formula & case & theory & remark & ⁷¹Ga quadrupolar coupling constant C_Q [MHz] \\
\hline
amorphous InGaZnO4 (cooled at 3 K/ps) & Ga atom (bonded to 5 O at 1.89 to 1.99 Å), defect-free, quenched sample 4 & LAK on r²SCAN geometries & such values missed their lab check; a learned potential made the glass & 14.9 \\